| Formula | System | Functional | Remark | Result |
|---|---|---|---|---|
| bare Pt(111) | ordered monolayer of the carboxylic acid C19H38O2 (R-COOH → RCOO* + ½ H2, R = octadecyl), 3.75 molecules per nm², 1 per cell | BEEF-vdW on rev-vdW-DF2 geometries | not checked against measurements | average reaction energy per adsorbate (uncoated surface and gas as reference, negative = favourable) -1.00 eV; substrate workfunction (WF) before SAM deposition 5.93 eV |
| pristine (110) face of NiAl | ordered monolayer of the sulfonic acid C8H18O3S (R-SO3H → RSO3* + ½ H2, R = octyl), 4.33 molecules per square nanometre, with 1 in the computational cell | r2SCAN+rVV10 on rev-vdW-DF2 geometries | not checked against measurements | average reaction energy per adsorbate (uncoated surface and gas as reference, negative = favourable) -2.44 eV; substrate workfunction (WF) before SAM deposition 4.90 eV |
| clean Al(111) | ordered monolayer of the phosphonic acid C18H39O3P (R-PO(OH)2 → RPO3* + H2, R = octadecyl), 3.63 molecules per square nanometre, with 1 in the computational cell | rev-vdW-DF2 | not checked against measurements; a thicker slab binds a little more weakly | average reaction energy per adsorbate (uncoated surface and gas as reference, negative = favourable) -4.64 eV; areal reaction energy ΔE/A (uncoated surface and gas as reference, ΔE < 0 favorable) -16.8 eV/nm² |
| clean Ag(111) | ordered monolayer of the phosphonic acid C12H27O3P (R-PO(OH)2 → RPO3* + H2, R = dodecyl), 4.63 molecules per square nanometre, with 1 in the computational cell | BEEF-vdW on rev-vdW-DF2 geometries | not checked against measurements | average reaction energy per adsorbate (uncoated surface and gas as reference, negative = favourable) 0.11 eV; substrate workfunction (WF) before SAM deposition 4.65 eV |